Calculations on a Si atom (bonded to 2 O at 1.64 to 1.77 Å and 2 C at 1.86 to 1.88 Å; 3.2 Å from the defect's centre; 0.7 Å into the 4H-SiC from the interface) at a Si vacancy (charge +2; 0.7 Å into the 4H-SiC from the interface) in a stack of SiO2 film on (11-20)-oriented 4H-SiC with r2SCAN ΔSCF on HSE06 geometries (remark: atoms' shifts narrowly missed their lab check; one small model of the interface; includes a wider rearrangement of the stack; atoms move off their sites; the frozen core made Si's shifts 12% too large in test molecules) yield a Si 2p CLS vs. the mean BE inside defect-free 4H-SiC of 2.67 eV.
Calculations on the In–Pt complex (In_Si–Pt_Si) in diamond cubic Si (charge 0, spin 1/2, about Cs symmetry, nucleus: Si with 4 Si at 2.36 Å, 7.85 Å from the atom with the most spin, mean of 2 alike) with PBEsol on HSE06 geometries (remark: the isotropic part lacks core polarization) yield a ²⁹Si Fermi contact term of -12.0 MHz and an anisotropic ²⁹Si hyperfine constant b (A∥ = a + 2b) of -2.22 MHz.
With r2SCAN+rVV10 on rescaled rev-vdW-DF2 geometries, we obtain for one boron atom incorporated on the nickel sublattice of NiAl at 4.3 Å below the aluminum-terminated (100) face (remark: the same calculation in rev-vdW-DF2 missed its lab check on pure metals; the clean slab may be magnetic) a substitution energy ΔE_sub (B source: BH3 gas minus 3/2 H2, Ni sink: bulk ferromagnetic Ni) of 1.90 eV.
With transition-state theory with Eckart tunneling on r2SCAN-D4//ωB97X-D3(BJ) (ωB97X-V for some structures), we obtain for the gas-phase silylation MoBr4 + SiHCl3 → Mo(SiCl3)Br3 + HBr (remark: not checked against measurements) a log10 k_HPL at 100 °C (k in cm³/molecule/s) of -32.4, a log10 k_HPL at 200 °C (k in cm³/molecule/s) of -28.6, a log10 k_HPL at 300 °C (k in cm³/molecule/s) of -26.1 and a log10 k_HPL at 400 °C (k in cm³/molecule/s) of -24.3.
With r2SCAN with a full core hole, we obtain for an O atom (of a hydroxyl; neighbours In at 2.22 Å (which has 5 O), In at 2.30 Å (6 O), In at 2.38 Å (6 O); H at 0.980 Å; 0.98 Å from the defect) at interstitial H (charge +1; as a hydroxyl; nearest metals In at 2.4 Å, In at 2.6 Å, In at 2.7 Å, In at 2.9 Å and In at 3.0 Å) in amorphous In2O3 (1 eV broadening, energy scale calibrated to ZnO's measured peak) (remark: such values missed their lab check; a learned potential made the glass) an O K-edge absorption onset at a cross section of 0.25 Mb of 533.00 eV, a center of mass of the O K-edge XAS spectrum between 528 and 548 eV of 539.15 eV, a photon energy of the 1st of 2 absorption maxima at the oxygen K edge of 537.4 eV and an O K-edge absorption peak energy (2nd of 2 peaks) of 546.4 eV.
Calculations on one Se atom on free-standing monolayer h-BN with a 21.8° tilt boundary of pentagons and heptagons, with N-N bonds (the relaxed defect's two sides differ, and one is called the upper, where it lands from above) with HSE06-D3(BJ) on r2SCAN+rVV10 geometries (remark: bonds of the sheet break open; the gap may be that of the cell's other boundary) yield a calculated occupied–unoccupied gap at the Brillouin-zone centre (96-atom periodic sheet) of 4.24 eV.
With PBEsol, we obtain for the Pt interstitial (Pt_i) in cubic BAs (minimum-energy geometry along the jump path) (remark: not checked against measurements) a P_min (q = 0), lowest principal value of the elastic dipole tensor Pij (P > 0 for expansion) of 15.8 eV, a second-largest principal component of the elastic dipole tensor for charge state 0 (positive if the defect expands the lattice) of 18.9 eV and a largest principal value of the elastic dipole tensor in charge state 0 (positive for lattice expansion) of 26.0 eV.
Calculations on a regular Si-Si bond + N near the SiO2/Si(001) interface (model 2) (d_int = 1.9 Å (in Si, from interface #1)) with HISS (remark: one site in one model; not checked against measurements) yield a N binding energy at fixed charge state q = 0 (free-atom reference, positive = bound) of 5.70 eV and a BE relative to gas-phase atomic N (EC − EF = 0 in Si, positive = favorable binding) of 5.70 eV.
Calculations on gaseous GeCl3(dmae) (name: trichloro(2-dimethylaminoethoxy)germane) with G0W0@ωB97X-D3(BJ)//ωB97X-D3(BJ) yield an IE of occupied level 1, numbered from the top with degenerate levels merged of 10.7 eV, an IE of occupied level 2, numbered from the top with degenerate levels merged of 10.7 eV, an IE of occupied level 3, numbered from the top with degenerate levels merged of 11.0 eV, an IE of occupied level 4, numbered from the top with degenerate levels merged of 11.6 eV, an IE of occupied level 5, numbered from the top with degenerate levels merged of 11.6 eV and an IE of occupied level 6, numbered from the top with degenerate levels merged of 11.9 eV.
With LAK on r2SCAN geometries, we obtain for a Ga atom (bonded to 4 O; 3.48 Å from the defect) at an O vacancy with one H 3.0 Å away (charge +1; as H on metal; the missing O was bonded to 2 In and 2 Ga; the metals nearest to the vacant site are In at 2.2 Å, Ga at 2.4 Å, Ga at 2.4 Å, In at 2.8 Å and Ga at 3.4 Å) in amorphous In-Ga oxide (In:Ga = 1:1) (remark: such values missed their lab check; a learned potential made the glass) a quadrupole interaction constant C_Q of the ⁷¹Ga nucleus of -14.5 MHz.
Calculations on the band of the Ga-O stretch of OH bonded to Ga and W (mixed with the antisymmetric W-F stretch of F bonded to W; Ga-F stretch of F bonded to Ga and W; one mode per cell) at the reacting site before the step O-H* + O-WF5* → (O)2WF4* + HF (earlier: WF6 binds at O-H and loses F as HF) on amorphous InGaZnO4 surface carrying 6.9 × 10¹⁴ OH/cm² (lateral cell size 1.2 nm²) with rev-vdW-DF2 (remark: one small patch, and a learned potential made the glass) yield an average length of the bonds undergoing the stretching vibration of 1.981 Å.
With r²SCAN, we obtain for a Ga atom (bonded to 4 O; 3.91 Å from the defect) at interstitial H (charge -1; as H on metal; nearest metals Ga at 1.7 Å, Zn at 1.8 Å, Ga at 2.8 Å, Ga at 3.0 Å and Ga at 3.1 Å) in amorphous InGaZnO_x (In/Ga/Zn molar ratio 1/4/1) (remark: not checked against measurements; a learned potential made the glass; usually not the lowest form at this charge; without the cell's charged background, about 0.2 eV higher per unit of positive charge; with the core hole its sign may differ) an initial-state contribution to the Ga 1s binding energy shift from the average over Ga atoms in the defect-free film of -0.15 eV and an initial-state Ga 1s core-level binding energy shift relative to the same atom in the defect-free structure of -0.40 eV.
Calculations on an N atom (bonded to C and W, and to Si of the surface) of intact adsorbed W(NtBu)2(NMe2)2 on bare NiSi (010) substrate (Pnma axes, b < a, c) (0.44 nm⁻² coverage) with RPBE ΔSCF on r2SCAN+rVV10 geometries (remark: its lab check passed, but had no case like this; the thin slab distorts; the surface is metastable, as it has a lower form; partly dissociated, with a bond stretched by over 18%) yield a N 1s core-level binding energy relative to EF (calibrated against one experimental peak) of 397.45 eV.
With HSE06 on r2SCAN+rVV10 geometries, we obtain for a bilayer of GaSe-type GaInS2 (S-In-Ga-S from the bottom) on SnS2 in AbC AccA stacking (stacking listed bottom to top, anions in uppercase, layers strained to a common in-plane lattice constant) (remark: not checked against measurements) an energy of the top of the valence band measured from the vacuum level on the upper side, at 0.28 of the distance from Γ to K of -6.618 eV, a fraction of the VBM probability density in layer 1 from the bottom of 14 %, a fraction of the VBM probability density in layer 2 from the bottom of 86 %, an EC(M) − E_vac,top of -4.538 eV, a contribution of layer 1 from the bottom to the conduction band minimum of 97 % and a contribution of layer 2 from the bottom to the conduction band minimum of 3 %.
Calculations on a C atom (bonded to H, N and 2 C; C-N 1.48 Å, C-C 1.53 to 1.54 Å) of intact adsorbed SiH3(NiPr2) on hydroxylated (-111) surface of monoclinic ZrO2 with 4.5 bridging OH groups per nm² (0.75 nm⁻² coverage) with HSE06 ΔSCF on r2SCAN+rVV10 geometries (remark: its lab check passed, but had no case like this; a bond of the surface opens) yield a C 1s binding energy (referenced to the vacuum level of the adsorbate-free surface, calibrated to one measured line) of 289.95 eV.
With harmonic transition-state theory on rev-vdW-DF2, we obtain for the reaction AlH3(N(CH3)3)* → AlH2(N(CH3)3)* + H* on Al/Cu-terminated θ-CuAl2(101) (remark: this method missed its lab check on barriers; the path may not begin at the reactant's pose; it probably has a faster way to split) a log₁₀(k_−1/s⁻¹), reverse step, per site with θ = 1 for each reacting adsorbate, T = 300 °C of 8.6 and a reactive sticking coefficient at 300 °C (log10) of 0.0.